{"formula": "CoNi6Pd2", "sg": "C2/m", "xc": "WC", "density of states within about 0.2 eV of the Fermi energy [states/eV per atom]": 1.383, "spin polarization near EF [%]": -77.82, "highest spin magnetic moment among all atomic sites [μ_B]": 1.882}
{"formula": "nickel selenite", "sg": "Pnma", "case": "-4.5% (001) biaxial strain, out-of-plane dimension fixed", "xc": "GGA-PBEsol", "remark": "not the ground state; doubtful", "hole eff. mass (directional harmonic avg.) [m₀]": 1.681}